{"compound": "AgNi2AlO4", "space_group": "I-42m", "system": "+2.4% biaxial (110) strain at constant perpendicular cell length", "method": "DFT-PBEsol", "minimum optical phonon frequency ω_min at the Γ point (imaginary modes negative) [cm-1]": 61.04}
{"compound": "A15 V3Au", "method": "DFT-r2SCAN", "minimum optical phonon frequency ω_min at the Γ point (imaginary modes negative) [cm-1]": 86.28}
{"compound": "RuNO2F6", "space_group": "Cmmm", "method": "r²SCAN+D3(BJ)", "minimum optical phonon frequency ω_min at the Γ point (imaginary modes negative) [cm-1]": -26.91}
{"compound": "MgNb2Rh3", "space_group": "P4/mmm", "method": "DFT-PBEsol", "minimum optical phonon frequency ω_min at the Γ point (imaginary modes negative) [cm-1]": 85.98}
{"compound": "Li2PbTe3", "space_group": "Imm2", "method": "DFT-r2SCAN", "minimum optical phonon frequency ω_min at the Γ point (imaginary modes negative) [cm-1]": 24.04}
{"compound": "β-barium fluorozirconate", "system": "+3% biaxial (001) strain at constant perpendicular cell length", "method": "PET-OMat-S (machine-learned potential)", "minimum optical phonon frequency ω_min at the Γ point (imaginary modes negative) [cm-1]": 32.49}
{"compound": "PtAuIn2", "space_group": "P-3m1", "method": "PET-OMat-S (machine-learned potential)", "minimum optical phonon frequency ω_min at the Γ point (imaginary modes negative) [cm-1]": 71.62}
{"compound": "ScSbS2", "space_group": "P1", "method": "PET-MAD-S 1.6 (machine-learned potential)", "remark": "doubtful", "minimum optical phonon frequency ω_min at the Γ point (imaginary modes negative) [cm-1]": 36.95}
{"compound": "lead niobate", "space_group": "C2/m", "experiment": "PbNb2O6 (changbaiite (trigonal), R3m): refractive index 2.485 (at 589 nm, along c)", "method": "DFT-PBEsol", "minimum optical phonon frequency ω_min at the Γ point (imaginary modes negative) [cm-1]": 55.84, "average high-frequency dielectric constant": 5.266, "n_avg (long-wavelength limit, mean over directions)": 2.295}
{"compound": "platinum ditelluride", "space_group": "Fd-3m", "method": "DFT-r2SCAN", "minimum optical phonon frequency ω_min at the Γ point (imaginary modes negative) [cm-1]": 52.87, "average lattice thermal conductivity at 300 K [W/(m·K)]": 12.03, "isotopically pure lattice thermal conductivity κ_pure at 300 K, averaged over x, y and z [W/(m·K)]": 12.28}
{"compound": "LuGaTe3", "space_group": "Cmc21", "system": "at the lattice parameters of ScGaTe3", "method": "rVV10", "minimum optical phonon frequency ω_min at the Γ point (imaginary modes negative) [cm-1]": 27.39}
{"compound": "Rb4MgP2", "space_group": "R-3m", "method": "DFT-HSE06", "minimum optical phonon frequency ω_min at the Γ point (imaginary modes negative) [cm-1]": 38.59}
{"compound": "trilithium niobate", "space_group": "I4/mmm", "system": "-0.75% biaxial strain parallel to (110)", "method": "DFT-r2SCAN", "minimum optical phonon frequency ω_min at the Γ point (imaginary modes negative) [cm-1]": -130.1, "average high-frequency dielectric constant": 4.526, "n_avg (long-wavelength limit, mean over directions)": 2.127}
{"compound": "Mg3Zn2Se5", "space_group": "I-4m2", "system": "uniaxial strain ε = +1% along [110]", "method": "DFT-r2SCAN", "minimum optical phonon frequency ω_min at the Γ point (imaginary modes negative) [cm-1]": 50.80, "average high-frequency dielectric constant": 4.999, "n_avg (long-wavelength limit, mean over directions)": 2.236}
{"compound": "ZrAg3", "space_group": "P63/mmc", "method": "EAM (force field)", "minimum optical phonon frequency ω_min at the Γ point (imaginary modes negative) [cm-1]": 48.56}
{"compound": "TiMoGe2Si2", "space_group": "Amm2", "method": "SevenNet-l3i5 (machine-learned potential)", "minimum optical phonon frequency ω_min at the Γ point (imaginary modes negative) [cm-1]": 77.73}
{"compound": "RbCdInBr6", "space_group": "P312", "method": "DFT-PBEsol", "minimum optical phonon frequency ω_min at the Γ point (imaginary modes negative) [cm-1]": 32.30, "average high-frequency dielectric constant": 3.303, "n_avg (long-wavelength limit, mean over directions)": 1.817, "optical birefringence (extraordinary minus ordinary)": -0.175}
{"compound": "Ti2Co3Al", "space_group": "Cmmm", "method": "DFT-r2SCAN", "minimum optical phonon frequency ω_min at the Γ point (imaginary modes negative) [cm-1]": 162.8}
{"compound": "ZrPd2Zn3", "space_group": "P4mm", "method": "DFT-PBEsol", "minimum optical phonon frequency ω_min at the Γ point (imaginary modes negative) [cm-1]": 83.89}
{"compound": "HfWTi2Si4", "space_group": "Pmm2", "method": "SevenNet-l3i5 (machine-learned potential)", "minimum optical phonon frequency ω_min at the Γ point (imaginary modes negative) [cm-1]": 81.88}
{"compound": "NaCaLaCl6", "space_group": "P3", "method": "DFT-PBEsol", "minimum optical phonon frequency ω_min at the Γ point (imaginary modes negative) [cm-1]": 59.61, "average high-frequency dielectric constant": 3.634, "n_avg (long-wavelength limit, mean over directions)": 1.906, "optical birefringence (extraordinary minus ordinary)": 0.042}
{"compound": "NiSn", "space_group": "P63/mmc", "system": "at the lattice parameters of IrSn", "method": "DFT-r2SCAN", "minimum optical phonon frequency ω_min at the Γ point (imaginary modes negative) [cm-1]": 101.5}
{"compound": "PbHg3S4", "space_group": "I-42m", "method": "DFT-HSE06", "minimum optical phonon frequency ω_min at the Γ point (imaginary modes negative) [cm-1]": 22.98}
{"compound": "iron digermanide", "space_group": "I4/mcm", "system": "pressure: 3 GPa", "method": "DFT-PBEsol", "minimum optical phonon frequency ω_min at the Γ point (imaginary modes negative) [cm-1]": 148.8}
{"compound": "scandium monogermanide", "space_group": "Cmcm", "method": "PET-OMat-S (machine-learned potential)", "minimum optical phonon frequency ω_min at the Γ point (imaginary modes negative) [cm-1]": 107.2}
{"compound": "BaSnSb2O8", "space_group": "P-3m1", "method": "r²SCAN+D3(BJ)-ATM", "minimum optical phonon frequency ω_min at the Γ point (imaginary modes negative) [cm-1]": -103.6, "average high-frequency dielectric constant": 3.320, "n_avg (long-wavelength limit, mean over directions)": 1.822, "optical birefringence (extraordinary minus ordinary)": -0.040}
{"compound": "YInO3", "space_group": "Pnma", "system": "-1.5% biaxial strain in the (001) plane", "method": "DFT-r2SCAN", "minimum optical phonon frequency ω_min at the Γ point (imaginary modes negative) [cm-1]": 11.17}
{"compound": "Li5NBr2", "space_group": "Immm", "system": "pressure: 4 GPa", "method": "DFT-r2SCAN", "minimum optical phonon frequency ω_min at the Γ point (imaginary modes negative) [cm-1]": 95.51, "average high-frequency dielectric constant": 3.610, "n_avg (long-wavelength limit, mean over directions)": 1.900}
{"compound": "CsHgBiBr3Cl3", "space_group": "P1", "method": "MACE-MPA-0 (machine-learned potential)", "minimum optical phonon frequency ω_min at the Γ point (imaginary modes negative) [cm-1]": 20.37}
{"compound": "rhombohedral perovskite lanthanum gallium oxide", "system": "+1.2% biaxial strain parallel to (0001)", "method": "DFT-r2SCAN", "minimum optical phonon frequency ω_min at the Γ point (imaginary modes negative) [cm-1]": 59.97, "average high-frequency dielectric constant": 4.666, "n_avg (long-wavelength limit, mean over directions)": 2.160, "optical birefringence (extraordinary minus ordinary)": -0.060}
{"compound": "Ti2Co3NiAl6", "space_group": "I4mm", "system": "pressure: 1.5 GPa", "method": "DFT-r2SCAN", "minimum optical phonon frequency ω_min at the Γ point (imaginary modes negative) [cm-1]": 158.4}
{"compound": "Zr3NiO", "space_group": "Cmcm", "method": "DFT-r2SCAN", "minimum optical phonon frequency ω_min at the Γ point (imaginary modes negative) [cm-1]": 88.75}